## isolated neutral Li–Te atom pair, lowest-energy electronic state found
scalar-relativistic r²SCAN results
E(HOMO) at a distance of 0.35 Å: -4.05 eV
E(HOMO) at a distance of 0.4 Å: -3.35 eV
E(HOMO) at a distance of 0.45 Å: -2.80 eV
E(HOMO) at a distance of 0.5 Å: -3.22 eV
E(HOMO) at a distance of 0.6 Å: -4.96 eV
E(HOMO) at a distance of 0.7 Å: -5.26 eV

## HfCl4 on Ru(0001) with one hcp-hollow O per four surface Ru atoms in a (2×2) arrangement, coverage 0.99 × 10¹⁴ cm⁻², molecular state
rev-vdW-DF2 results
remark: not checked against measurements
energy of adsorption, negative when adsorption is favorable: -2.34 eV

## amorphous-phase InGaZnO4, In atom (bonded to 6 O at 2.12 to 2.21 Å), melt-quench model no. 8, without defects
DFT (r2SCAN) results
remark: such values missed their lab check, which had only other elements; a learned potential made the glass
¹¹⁵In quadrupole coupling C_Q (eQV_zz/h): 126 MHz
asymmetry ηQ of the quadrupole coupling tensor: 0.82

## thermal atomic layer deposition of IrSi from sequential IrF6 and SiH3N(CH3)2 pulses on the silicon-terminated IrSi(011) surface (lattice parameters b < a < c), doses: 10 Pa for 2 s then 100 Pa for 10 s, with 5 s purges
a mean-field microkinetic model on optB88-vdW//rev-vdW-DF2 (worse than guessing on published processes) results
remark: this model missed its lab check; some by-products' volatility is assumed; saturation is unsure, as dense layers rebuild the surface; self-limited growth, off the film's composition; the amount may depend on the film's assumed reach; the cycles swing, perhaps falsely, and their mean is taken
net Ir gain per ALD cycle at a substrate temperature of 100 °C: 1.4 atoms/nm²
net Si gain per ALD cycle at a substrate temperature of 100 °C: 2.8 atoms/nm²

## aqueous [Ti(NH3)(OH)4], trigonal bipyramidal, singlet
ωB97M-V/SMD//B3LYP-D4 with no outer waters results
partial charge on Ti from IAO population analysis: 1.51 e
intrinsic atomic orbital charge on the ammonia ligand: 0.20 e
average OH ligand charge (IAO): -0.43 e
most positive IAO partial charge among the hydrogen atoms: 0.407 e

## NH2/NH-terminated amorphous Si3N4 (4.3 NH2/nm², 4.3 NH/nm²), reaction Ru(dmbd)(CO)3 → Ru(dmbd)(CO)2* + CO (Ru(dmbd)(CO)3 = tricarbonyl(2,3-dimethylbutadiene)ruthenium) at a full inhibitor layer of acetylacetone (enol) (bound by Hacac + NH2* → C5H7O2* + NH3; 3.4 per nm²), 1.16 nm² supercell, gas pressure 10 Pa
transition-state theory on rev-vdW-DF2//r²SCAN+rVV10 results
remark: not checked against measurements; a structure isn't fully relaxed; from a constrained structure, not a true saddle; its edge-sharing tetrahedra may be unusually reactive; one patch of a glass that a learned potential made; the final products' energy is unknown; the slab has a lower form; with estimated vibrations
log10 of the net turnover frequency in s⁻¹ at 150 °C, neglecting competing reactions: -87.6
log10 of the net turnover frequency in s⁻¹ at 250 °C, neglecting competing reactions: -70.9
log10 of the net turnover frequency in s⁻¹ at 350 °C, neglecting competing reactions: -59.6

## F_O in a-Ga2O3, at the oxygen site whose three bonds to gallium measured 1.85, 1.85 and 1.96 Å before defect formation
HISS results
remark: a learned potential made the glass; not checked against measurements; one site in one model
V_O filling energy per ½F2 (charge 0 vacant, +1 occupied, εF at the CBM, negative if energy is released): -3.90 eV
V_O filling energy per ½F2 (charge +2 vacant, +1 occupied, εF at the CBM, negative if energy is released): -6.08 eV

## the gas-phase dissociative electron attachment e⁻ + GeCl3(Me-amd) → GeCl2(Me-amd)⁻ (rearranged) + Cl, Me-amd: N,N'-dimethylacetamidinato
PBE0-D3(BJ)//ωB97X-D3(BJ) results
remark: not checked against measurements
thermochemical threshold at 0 K: 0.82 eV

## initially bare Si0.5Ge0.5(100), with buckled dimers (p(2×2)), after adsorbing 4.9 HF per nm², 1.23 nm^2 surface supercell
r²SCAN+rVV10 results
remark: a rebuilt layer, which a real surface needn't reach; from a provisional projection; one random arrangement of the alloy
average ICOHP per intact back bond to Ge or Si prior to modification, for surface Si subsequently coordinated by 1 added H: -5.51 eV
avg. ICOHP of intact Si–Ge/Si–Si back bonds, after modification, surface Si with 1 added H: -5.41 eV

## Zn/Si co-doped rocksalt Al0.75Sc0.25N with 2.08% Zn and 2.08% Si on the cation sites, no applied stress, one SQS realization with cell contents Al34Sc12SiZnN48
r²SCAN+rVV10 results
remark: not checked against measurements
cell length a: 4.172 Å

## gaseous SeCl(NMe2)⁺, doublet, cation of: chloro(dimethylamido)selenium
ωB97X-D3(BJ) results
vibrational zero-point energy: 2.285 eV

## La7Ir3 [P63mc, no. 186], r2SCAN-relaxed structure
HSE06 + Boltzmann transport with a constant mean free path results
remark: the same calculation in r2SCAN missed its lab check
ordinary RH (B ∥ a, B → 0, 295 K): 4.49 ×10⁻¹⁰ m³/C
low-field ordinary Hall coefficient RH at 295 K for B ∥ c: 14.5 ×10⁻¹⁰ m³/C
directional mean of the ordinary Hall coefficient for ωcτ ≪ 1 at 295 K (RH < 0 for electrons): 7.84 ×10⁻¹⁰ m³/C